Calculated properties

At the harmonic transition-state theory on RPBE//rev-vdW-DF2 level, the reaction Ru(cyclo[CCHCHCHCHCH])(tmm)* → Ru(tmm)* + cyclo[CCHCHCHCHCH]* on Ru(0001) (tmm: trimethylenemethane) shows a log10(k_1/s⁻¹), forward step, T = 200 °C of 4.4, a log10(k_1/s⁻¹), forward step, T = 300 °C of 5.9, a log10(k_1/s⁻¹), forward step, T = 400 °C of 6.9 and a 300 °C reverse rate constant per site at unit coverages, log10(k/s⁻¹) of 10.1.
According to DFT-HSE06, the Ga–P complex (Ga_Si–P_Si) in low quartz (SiO2) (charge -1, spin 1/2, about C1 symmetry, nucleus: Si with 4 O at 1.61 to 1.62 Å, 3.03 Å from the atom with the most spin) (remark: this charge is never the stable one) has a spin density integrated over the atom's Voronoi cell of 0.004 electrons, a p contribution to the site's PAW-sphere spin magnetisation of 0.001 electrons and an atomic d spin population ρ_d (PAW sphere) of 0.002 electrons.
At the DFT-PBEsol level, Nb3Ru5B2 (niobium ruthenium boride) [#127] (r2SCAN structure) shows an average Fermi velocity of 4.46 ×10⁵ m/s.
According to DFT-r2SCAN, a Zn atom (bonded to 4 O; 2.66 Å from the defect) at interstitial H (charge -1; as a hydroxyl; nearest metals Zn at 2.7 Å, Ga at 2.7 Å, Zn at 2.7 Å, In at 2.8 Å and In at 3.0 Å) in amorphous InGaZnO_x (In/Ga/Zn molar ratio 4/2/3) (remark: not checked against measurements; a learned potential made the glass; metals trap two of the electrons, and in HSE06 such forms are almost never as stable as charge +1; includes a lasting rearrangement of the glass; without the cell's charged background, about 0.2 eV higher per unit of positive charge; with the core hole its sign may differ) has an initial-state chemical shift of the Zn 1s binding energy from its mean in the defect-free film of 0.00 eV and a Zn 1s BE shift (initial state only, same atom, defective minus pristine) of -0.13 eV.
According to RPBE//r2SCAN+rVV10, the reaction SnCl2(g) → SnCl2* (addition to dangling bonds; the Sn atom bridges the two sites) at the two atoms of one dimer (bare Ge and bare Ge) on bare silicon (001) wafer surface, 2×1 reconstructed (2.36 nm² cell) (remark: not checked against measurements) has a product energy referenced to the separated reactants of -0.25 eV.
According to CCSD(T)//PBE0-D3(BJ), the gas-phase reaction AlHMe2 + HF → AlHMeF + CH4 has a reaction enthalpy change, ΔH_rxn (298 K) of -195.2 kJ mol⁻¹.
At the PBE0-D3(BJ)//ωB97X-D3(BJ) level, gaseous SeH(OEt) (name: ethoxohydridoselenium) (remark: not checked against measurements; the ion is at best metastable) shows an adiabatic ionization potential of 8.42 eV.
At the r2SCAN + T-matrix level, Zn on Al's site in wurtzite AlN [P63mc] (charge -1) (remark: not checked against measurements; the defect's scattering is probably a little low; a weak resonance can come from the cell's size) shows a phonon-scattering resonance frequency f_res of 4.8 THz.
At the r2SCAN+rVV10 level, wurtzite GaN alloyed with Li and Ti at 12.5% and 25% of the cation sites, respectively (stress-free, one quasi-random Ga30Ti12Li6N48 cell, single domain) (remark: not checked against measurements) shows an e31 of -0.39 C/m2, an e15 of -0.15 C/m2 and an e31,eff of a substrate-clamped thin film of -1.01 C/m2.
At the DFT-r2SCAN level, manganese on an iridium site at a coherent twin boundary (CTB) on (111) in Ir [#225] (remark: this method missed its lab check) shows a change in fault energy per 1% of sites, estimated for a dilute random solid solution of -6.2 mJ/m².
According to r2SCAN ΔSCF, Ga-site Si (Si_Ga) in 3C-GaP (charge +1, atom: P with 1 Si at 2.28 Å and 3 Ga at 2.40 Å, 2.3 Å from the defect) (remark: such values missed their lab check, which had only other elements) has a P 2p XPS chemical shift relative to the defect-free host of 0.70 eV, an initial-state component of the phosphorus 2p XPS chemical shift, referenced to the defect-free host of 0.69 eV and a final-state contribution to the P 2p core-level shift relative to the perfect crystal of 0.01 eV.
At the DFT-r2SCAN level, InP (indium phosphide) [#216] (in biaxial tension in (100), equal strains in the plane, free along its normal) shows an elastic strain energy per atom under a biaxial strain of 23% of 485.1 meV/atom and an elastic strain energy per atom under a biaxial strain of 24% of 485.4 meV/atom.
At the PBEsol ΔSCF on HSE06 geometries level, a Si atom (bonded to 3 C at 1.86 to 1.99 Å; 1.8 Å from the defect's centre; 2.4 Å into the 4H-SiC from the interface) at a C vacancy (charge 0; 3.8 Å into the 4H-SiC from the interface) in a stack of SiO2 on 4H-SiC(11-20) (remark: atoms' shifts narrowly missed their lab check; one small model of the interface; the frozen core made Si's shifts 12% too large in test molecules) shows a Si 2p chemical shift relative to the same atom in the absence of the defect of -0.41 eV, a Si 2p chemical shift due to initial-state effects, relative to the same atom in the defect-free system of 0.13 eV and a final-state contribution to the Si 2p core-level shift relative to the same atom without the defect of -0.54 eV.
At the ωB97M-V//ωB97X-D3(BJ) level, the dissociation of gas-phase SnF(OH)⁺ into Sn(OH)⁺ and F (remark: not checked against measurements) shows an energy of dissociation at 0 K of 1.77 eV.
At the rev-vdW-DF2 level, MoO2Cl2_ad on the Si termination of tetragonal MoSi2(112) already bearing Cl adatoms at an areal density of 4.8 nm⁻² (1.24 nm² cell) (remark: this method missed its lab check on clean surfaces; the surface itself rearranges; the layer rearranges into a higher form than its reference, and a lower one may exist) shows an E_ad (negative = bound) of -1.38 eV.
At the r2SCAN+rVV10 level, a free-standing (111) film of 2 cation layers cut from polar orthorhombic (Pca21) HfO2 (polar axis c, with 4 H2O taken up on each face and 1 × (H⁺ taken off on the positive face and H⁺ added on the negative face) per 45 Å² cell) (remark: not checked against measurements; some molecules are loosely bound and turn easily; sensitive to the arrangement of H; the k-mesh can miss a band edge) shows a χ (bulk CBM, P⁺ surface) of 1.15 eV and an electron affinity from the bulk CBM at the negative polar surface of 0.13 eV.
At the HISS level, Si-site Rh (Rh_Si) in beta-Si3N4 (net spin 0 μB at charge +1 and 1 μB at charge 0) (remark: this method missed its lab check) shows a (+1/0) CTL above the VBM of 1.34 eV and a (+1/0) CTL below the CBM of 5.29 eV.
At the r2SCAN+rVV10 level, polar orthorhombic (Pca21) ZrO2 with Zn on 3.12% of the cation sites and compensating vacancies on 1.56% of the O sites ((001) film at 0% biaxial strain, one quasi-random Zr31ZnO63 cell, single domain, axis 1 the long one and 3 along the polarization as counted from fluorite) (remark: not checked against measurements) shows a second-order elastic constant C11 of 351 GPa, a second-order elastic constant C22 of 370 GPa, a second-order elastic constant C33 of 370 GPa, a second-order elastic constant C23 of 124 GPa, a second-order elastic constant C13 of 107 GPa and a second-order elastic constant C12 of 136 GPa.
At the DFT-HSE06 level, the Ge–vacancy complex (Ge_Al–V_Al) in α-Al2O3 [#167] (charge 0, spin 1, about C1 symmetry) (remark: the ground state is unsure) shows a total aluminum spin population of -0.03 electrons, a total germanium spin population of 0.00 electrons and a total oxygen spin population of 2.03 electrons.
At the r2SCAN-D4//ωB97X-D3(BJ) level, the gas-phase dissociative electron attachment e⁻ + InMe2(NEt2) → InMe(NEt2)⁻ + CH3 (remark: not checked against measurements) shows a minimum energy thermochemically required for the reaction at 0 K of 0.87 eV.
At the r2SCAN+rVV10 level, polar orthorhombic (Pca21) ZrO2 with La on 12.5% of the cation sites and Nb on 12.5% of the cation sites (stress-free, one quasi-random Zr24La4Nb4O64 cell) (remark: the polar phase is strongly distorted) shows a mean Bader net atomic charge on lanthanum of 2.16 e, a mean Bader net atomic charge on zirconium of 2.69 e, a mean Bader net atomic charge on niobium of 2.86 e and a mean Bader net atomic charge on oxygen of -1.32 e.
At the ωB97M-V//ωB97X-D3(BJ) level, the gas-phase dissociative electron attachment e⁻ + SiH(OSiH3) → SiH⁻ + SiH3O (remark: not checked against measurements) shows a minimum energy thermochemically required for the reaction at 0 K of 4.19 eV.
At the DFT-r2SCAN level, As_Si at the Σ11 (113)[1-10] symmetric tilt grain boundary in CaF2-type CoSi2 (substituting for Si 1.4 Å from the boundary plane, one solute atom per 0.94 nm²) (remark: not checked against measurements) shows a segregation energy from substitutional solution in the CoSi2 bulk (negative when the solute is bound) of 0.05 eV.
At the B2GP-PLYP-D3(BJ)//ωB97X-D3(BJ) level, the gas-phase dissociative ionization e⁻ + ZnEt(OSiH3) → ZnEt⁺ + SiH3O + 2 e⁻ (remark: not checked against measurements) shows a minimum energy thermochemically required for the reaction at 0 K of 11.62 eV.